## FeMnS₂ [P4̄m2]
rev-vdW-DF2 results
remark: doubtful
atomic orbital magnetic moment (most magnetic element): 0.012 μB